Calculated properties

* BaNd2FeS5 in I4/mcm, No. 140: r2SCAN meta-GGA Bader partial charge averaged over Ba sites 1.53 e, Bader partial charge averaged over Nd sites 1.92 e, Bader partial charge averaged over Fe sites 1.04 e, Bader partial charge averaged over S sites -1.28 e
* Co2Sn5 in C2/c, No. 15: r2SCAN meta-GGA E_form 0.18 eV/atom